DFT results

TaNb$_4$Au (#10) by r2SCAN meta-GGA → Ta 5d projected DOS at the Fermi level (states/eV per Ta atom) 0.57, Nb 4d projected DOS at the Fermi level (states/eV per Nb atom) 1.02, Au 5d projected DOS at the Fermi level (states/eV per Au atom) 0.27
NiRhVS4 (Imma) by r2SCAN meta-GGA → shortest Ni–S distance 2.19 angstrom, shortest V–S distance 2.38 angstrom, shortest Rh–S distance 2.39 angstrom
EuInGe$_2$O$_7$ (#5) by r2SCAN shifted to the HSE06 gap → photon energy at which the direct absorption coefficient reaches 1 μm⁻¹ 3.57 eV, calculated optical absorption onset relative to E$_g$ 0.01 eV, photon energy at which the direct absorption coefficient reaches 10 μm⁻¹ 4.33 eV, direct absorption coefficient at 589 nm 0.00 per μm, theoretical maximum power conversion efficiency of a 0.5 μm thick solar cell from direct absorption 0.9 %
C12H18Cu4I4N4 (P-1) by HSE06 hybrid DFT → calculated band gap E$_g$ 3.81 eV